Computed values

At the DD-r²SCANH with spin-orbit coupling level, CsRbZrF6 (R3) shows a computed VBM–CBM gap of 13.10 eV.
At the DFT-PBE level, HoNbRu4Ge2 (I41/amd) (remark: 4f levels left out) shows a computed VBM–CBM gap of 0.05 eV.
At the DFT (r2SCAN) level, Mo2CH (P63/mmc) (ISPIN = 1) shows a computed VBM–CBM gap of 0.00 eV.
At the hybrid DFT (HSE06) level, Sr2Hf2Ta2O11 (P-1) shows a computed VBM–CBM gap of 5.09 eV.
According to DFT (r2SCAN), Sr2RhH5 (P4/nmm) has a computed VBM–CBM gap of 0.76 eV.
At the evGW0 level, Be2B2O5 (Cmc21) shows a computed VBM–CBM gap of 11.49 eV.
At the r²SCAN+D4 level, HfN2 (P63/mmc) shows a computed VBM–CBM gap of 1.37 eV.
At the DFT (r2SCAN) level, ZrNbP (Pnma) shows a computed VBM–CBM gap of 0.00 eV.
According to DFT (r2SCAN), RbBeF3 (P212121) has a computed VBM–CBM gap of 7.75 eV.
According to evGW0, Li2Pt3S4 (Immm) has a computed VBM–CBM gap of 1.76 eV.
At the an optimally tuned hybrid with spin-orbit coupling level, alpha-Cd3TeO6 shows a computed VBM–CBM gap of 2.89 eV.
According to hybrid DFT (HSE06), KNaThF6 (P3) has a computed VBM–CBM gap of 8.95 eV.
At the hybrid DFT (HSE06) level, HgZnGeS4 (I-4) shows a computed VBM–CBM gap of 2.75 eV.
According to hybrid DFT (HSE06), RbMnAs (P4/nmm) has a computed VBM–CBM gap of 1.55 eV.
According to r²SCAN+rVV10, AgMn2Se3 (Cmc21) has a computed VBM–CBM gap of 0.00 eV.
According to hybrid DFT (HSE06), CuGe2N3 (Cmc21) has a computed VBM–CBM gap of 1.50 eV.